Calculated properties

[PBEsol] Mg2CdHgSe4 in Cm: B_0 = 49 GPa
[PET-MAD-S 1.6 (machine-learned potential)] Ca-Pt-Au-Al compound CaPtAuAl2 in Fmm2: B_0 = 94 GPa
[PET-OMAD-S (machine-learned potential)] Mg-Ir-Zn compound MgIrZn in I4mm: B_0 = 113 GPa
[PET-OMat-S (machine-learned potential)] TiNb3Si2 in Fmm2: B_0 = 170 GPa
[EAM (force field)] Ag-Cu compound AgCu9 in Pmmm: B_0 = 137 GPa
[HSE06] AlIn2B3P3Sb3 in P31m: B_0 = 85 GPa
[PET-OMat-S (machine-learned potential)] Co-Cu compound Co5Cu in Pmn21: B_0 = 179 GPa
[EAM (force field)] Ti-Fe-Co compound Ti7Fe4Co2 in C2/m: B_0 = 145 GPa